When the ligand transfer F* + HI → I* + HF, which hands I to a top Al atom (originally bonded to 3 O and 3 F) on surface-fluorinated α-Al2O3(0001), 15.3 F nm⁻² (1.37 nm^2 surface supercell) is calculated with r2SCAN+rVV10, the I-Al separation at the saddle point (bond formed in the reaction) is 2.87 Å, the H-F separation at the saddle point (bond formed in the reaction) is 0.96 Å, the hydrogen-iodine distance in the transition-state geometry, for the bond that breaks is 2.09 Å, the F-Al distance at the transition state, a bond that the reaction breaks, shorter of two is 3.16 Å, the F-Al distance at the transition state, a bond that the reaction breaks, longer of two is 3.31 Å and the lower bound on the magnitude of the transition-state imaginary frequency is 132 cm⁻¹.

We ran rev-vdW-DF2//r2SCAN+rVV10 on the etch step (*Si)2SiF2 + HCl(g) → (*Si)SiClF2 + *SiH (HCl breaking the Si-Si back bond; once the site has reacted with 1 F2) on Si(100)-(2×1), with one F on each dimer atom (1.18 nm² cell) (remark: not checked against measurements) and found that its initial-state adsorption energy E_ad (negative for binding) is -0.18 eV and its ΔE (separated reactants → product) is -0.68 eV.

When an O atom (neighbours Ga at 1.82 Å (which has 4 O), In at 2.10 Å (4 O), In at 2.23 Å (5 O); 3.16 Å from the defect) at an O vacancy (charge +2; the missing O was bonded to 1 In and 2 Zn; nearest metals In at 2.3 Å, Zn at 2.5 Å, Zn at 2.8 Å, Ga at 3.2 Å and Ga at 3.4 Å) in InGaZnO4 in a low-density amorphous state at 4.75 g/cm³ is calculated with HSE06 ΔSCF on r2SCAN geometries (remark: not checked against measurements; a learned potential made the glass; without the cell's charged background, about 0.2 eV higher per unit of positive charge), the O 1s core-level binding energy shift relative to the O average in the defect-free film is 0.56 eV.

We ran r²SCAN on an O atom (bonded to 2 In and 1 Zn; 3.54 Å from the defect) at interstitial H (charge -1; as H on metal; nearest metals Zn at 1.8 Å, In at 1.8 Å, Zn at 3.0 Å, Ga at 3.0 Å and In at 3.0 Å) in amorphous 2:1:2 indium-gallium-zinc oxide (remark: such values missed their lab check; a learned potential made the glass; usually not the lowest form at this charge; includes a lasting rearrangement of the glass) and found that its ¹⁷O quadrupolar coupling constant C_Q is 5.97 MHz and its EFG asymmetry parameter η is 0.13.

When an H atom (neighbours Ga at 1.61 Å (which has 4 O), Ga at 1.76 Å (3 O); nearest O at 2.55 and 2.56 Å) at an O vacancy holding one H (charge 0; as H on metal; the missing O was bonded to 3 Ga; nearest metals Ga at 1.7 Å, Ga at 1.8 Å, Ga at 2.1 Å, Ga at 3.4 Å and Ga at 3.4 Å) in Ga2O3 in the amorphous phase is calculated with r²SCAN (remark: a learned potential made the glass; this form is never the stable one in HSE06), the spin-up minus spin-down s-electron count in the atomic PAW sphere is 0.031 electrons.

We ran rev-vdW-DF2 on the reaction CH2CH* → CH2C* + H* on Al-terminated θ-CuAl2(001) (remark: this method missed its lab check) and found that its forward activation barrier from the adsorbed reactant is 1.23 eV.

When the point defect N(O) in rock-salt MgO (charge +2, spin 1/2, about C2v symmetry, nucleus: O with 1 N at 1.46 Å and 4 Mg at 1.98 to 2.29 Å, 1.46 Å from the atom with the most spin) is calculated with DD-PBE0 on HSE06 geometries (remark: this charge is never the stable one), the isotropic ¹⁷O hyperfine constant A_iso is -15.7 MHz, the oxygen-17 anisotropic hyperfine constant b, defined by A∥ = a + 2b is -23.6 MHz, the e²qQ/h for ¹⁷O is -13.8 MHz and the spin-up minus spin-down electron count in the atom's Voronoi cell is 0.117 electrons.

When a Si atom (in SiH; bonded to H, and to 3 Rh of the surface) of reacted SiH4 (split into SiH (on Rh) and 3 × H (on Rh)) on bare Rh(111) (coverage 1.01 per nm²) is calculated with r2SCAN ΔSCF on r2SCAN+rVV10 geometries (remark: its lab check passed, but had no case like this; other products may be lower), the binding energy E_b of the silicon 2p3/2 level with respect to the Fermi energy after calibration to one experimental line is 99.09 eV.

We ran PBE0-D3(BJ) on r2SCAN+rVV10 geometries on the reaction Si-O + HF → Si-F + H-O of one molecule with one Si-O bond in fluorosilicate glass (SiOF) with 7 atomic percent fluorine (model composition Si36F8O68) (minimum from a search over such bonds) (remark: the same calculation in r2SCAN+rVV10 missed its lab check on reaction energies; the glass is a bond-switching model) and found that its energy of the product minus that of the free molecule plus the empty glass is -0.54 eV.

We ran ωB97M-V/SMD//B3LYP-D4 with no outer waters on the aqueous conversion of [MoO2F(OH)3]³⁻ (distorted octahedral, doublet) to [MoO3F(OH)]³⁻ (trigonal bipyramidal, doublet) (any H2O consumed or released counted as liquid water) (remark: not checked against measurements) and found that its ΔG⦵ at 25 °C is 21.3 kJ mol⁻¹.

When an O atom (neighbours Ga at 1.93 Å (which has 5 O), In at 2.13 Å (6 O), In at 2.16 Å (6 O), Zn at 2.31 Å (5 O)) in amorphous In-Ga-Zn oxide (In:Ga:Zn = 3:1:2) (defect-free, quenched sample 1, 1 eV broadening, energy scale calibrated to ZnO's measured peak) is calculated with r2SCAN with a full core hole (remark: such values missed their lab check; a learned potential made the glass), the O K-edge absorption threshold (taken at a cross-section of 0.25 Mb) is 531.95 eV, the centroid energy of the O K-edge absorption spectrum between 528 and 548 eV is 538.07 eV, the 1st peak energy in O K-XANES (of 3 peaks) is 534.0 eV, the E_peak (O K-edge XAS, 2nd of 3 peaks) is 538.6 eV and the energy of the 3rd of 3 absorption maxima at the oxygen K edge is 539.9 eV.

We ran r2SCAN+rVV10 on one Mo atom on suspended single-layer 1H-WSe2 with a vacancy cluster of one W plus three nearest-neighbour Se atoms, cut from the top face (adsorbed from below) and found that its Mo Bader charge is 0.72 e, its Hirshfeld-partitioned spin magnetization on Mo is 0.00 μ_B, its M_tot is 0 μ_B, its d_min(Mo–Se) is 2.50 Å and its d_min(Mo–W) is 2.57 Å.

We ran PBE0-D3(BJ)//ωB97X-D3(BJ) on the reactant complex of the gas-phase protolysis Cu(iPr-amd) + HI → CuI + HiPr-amd (singlet; HiPr-amd: N,N'-diisopropylacetamidine, iPr-amd: N,N'-diisopropylacetamidinate) (remark: not checked against measurements) and found that its 298 K enthalpy referenced to the isolated reactants is -110.2 kJ mol⁻¹.

We ran HISS on the point defect Au(Si) in 4H-SiC (hexagonal Si site, spin moment 1 μB in charge state -2 and 0 μB in charge state -3) (remark: such barriers missed their lab check, and real ones can be far lower) and found that its classical electron-capture energy barrier from the crossing of the configuration-coordinate curves, initial charge -2 is 0.15 eV and its Marcus-theory energy barrier to electron capture, initial charge -2 is 0.15 eV.

When the point defect Rh(Hf) in monoclinic HfO2 (μ_tot(q = -3) = 0 μB, μ_tot(q = -4) = 1 μB, q = -3 in a metastable atomic configuration) is calculated with HISS (remark: a lower electronic state was found; one charge is never the lowest (negative U); the host also self-traps holes; such values missed their lab check), the photon energy of vertical emission on hole capture at charge -4, if radiative is 4.04 eV.

We ran HSE06 on r2SCAN geometries on an O atom (bonded to 1 Ga and 2 Zn at 1.83 to 1.95 Å) in amorphous 1:1:2 indium-gallium-zinc oxide (no defects, quench #1) (remark: such values missed their lab check; a learned potential made the glass; the sign means little, as η is near 1) and found that its ¹⁷O quadrupolar coupling constant C_Q is -2.57 MHz.